Computed values

SnHf₈ (space group #139), (101)-oriented surface, 7.8-Å-thick slab by PET-OMat-S (machine-learned potential) => surface energy per unit area 1.8 J m⁻²